crystal; space group; functional; theoretical band gap E_g [eV]
Cr-Ir compound CrIr; Cmmm; HSE06; 0.00